Computed values

crystal  space group  functional  remark  result
rhombohedral ordered Ga<sub>0.6</sub>Al<sub>0.4</sub>Sb  R3m  PBEsol  doubtful: two programs disagree under PBEsol  lattice thermal conductivity along the c axis at 300 K 25.60 W/(m K)
cubic MgTiCuPt  F-43m  RPA@r²SCAN  -  formation energy -0.52 eV/atom